When W3Pt2Si4 in #12 is calculated with r²SCAN, the mean distance from the Pt site to its 14 nearest neighbours is 2.876 Å.
When PtRhCo2 in #10 is calculated with PBEsol, the mean distance from the Pt site to its 14 nearest neighbours is 2.787 Å.